Simulation summary

| crystal | space group | case | method | magnetic moment per atom [μB per atom] |
|---|---|---|---|---|
| NiPtCo4Fe4 | Amm2, #38 | (010) surface, 3.6 Å thick layer | hybrid DFT (HSE06) | 2.21 |
| Ni8Nb | - | (100)-oriented film, ~11 Å thick ({110} of the parent cubic lattice), outermost Ni replaced by Cu | hybrid DFT (HSE06) | 0.28 |
| Rb2CuCl2Br2 | Cmce | (001) surface, 3.6 Å film | DFT-LDA | 0.14 |
| Mn4CaGe6 | I-42m, #121 | (100) surface, 9.5 Å thick layer | DFT (r2SCAN) | 0.95 |
| SnMn | P6/mmm, #191 | (10-10) surface, 7.7 Å thick layer | hybrid DFT (HSE06) | 2.02 |
| Ni8Ti | I4/mmm, #139 | (100) surface, 3.7 Å thick layer | DFT (r2SCAN) | 0.58 |
| neodymium phosphide | Fm-3m, #225 | - | BLYP+U | 1.51 |
| CuCd2P2O8 | P-1, #2 | (001) surface, 19.5 Å thick layer | r2SCAN+D3(BJ)-ATM | 0.08 |
| CuAgSc4 | P4/mmm, #123 | - | DFT (PBEsol) | 0.24 |
| CoAuO2 | R-3m, #166 | (10-10) surface, 8.3 Å thick layer | DFT (PBEsol) | 0.17 |
| LaCrS3 | Pnma | (001) surface, 13.0 Å film | r2SCAN+rVV10 | 0.60 |
| Cu2NiPd3 | P4/mmm, #123 | (110) surface, 8.3 Å thick layer | DFT-LDA | 0.22 |